First-principles data

Within r2SCAN meta-GGA, a vacancy of Ca next to a vacancy of Ca in CaF2 (space group Fm-3m) (remark: the host may rearrange around v_Ca–v_Ca(-1); the host may rearrange around v_Ca(0)) is found to have an E_bind (V_Ca′ + V_Ca^× ⇌ (V_Ca–V_Ca)′, energy cost of separating the pair) of 1.16 eV.
Within r2SCAN+rVV10 with HSE06 band edges, an aluminum atom occupying a silicon lattice site in stannite-type Cu2CdSiTe4 is found to have an E(0/-) - E_VBM of 0.04 eV and an E_CBM - E(0/-) of 1.25 eV.
Within r2SCAN meta-GGA, the (001) surface of Ni4B3 (space group C2/c) (ending in B over 2 Ni and, on the other side, ending in Ni over B) is found to have an average surface energy of 2.11 J/m^2 and a mean tensile surface stress τ (in-plane average) of 3.1 N/m.
Within r2SCAN+rVV10, a (010) slab of ordered Mg0.5Cd0.5Te (space group Pmc21) (MgTe-terminated, with CdTe beneath) is found to have a filled surface-state level above E_v of 0.10 eV and an isotropic surface stress f (tensile positive) of 0.2 N/m.